DFT results

crystal & space group & system & functional & remark & result \\
\hline
NiAs-type CuSn (10-10) & P6_3/mmc, No. 194 & 7.1 Å thick film & r2SCAN & doubtful & density of states within about 0.2 eV of the Fermi level 0.471 states/eV per atom \\
monoclinic InBr3 & C2/m, No. 12 & free-standing 2D crystal, layer count 1 & PET-OMat-S+D3(BJ) (machine-learned potential) & - & cleavage energy 0.18 J/m² \\